[optPBE-vdW] B2NAs (space group P-4m2), -0.8% uniaxial strain along [001]: elastic strain energy = 0.784 meV atom⁻¹, σ (uniaxial, tension positive) = -3.074 GPa
[optB88-vdW] rhombohedral vanadium sesquioxide, biaxial ε∥ = +1%, (11-20) plane: theoretical energy gap = 0.00 eV [experiment: unstrained V2O3 (phase not stated): band gap = 0.66 eV (70 K)]
[PET-OMAD-S (machine-learned potential)] Mo2Ru2CN (space group Imm2): lowest zone-centre optic mode frequency (negative when imaginary) = 94.95 1/cm
[DFT-PBEsol] BeGeN2 (space group I-42d): hole effective mass (harmonic mean over directions) = 0.512 m₀, Hill-averaged shear modulus GH = 142.9 GPa, E_VRH = 347.9 GPa, elastic tensor component C11 = 318.8 GPa, elastic tensor component C12 = 145.0 GPa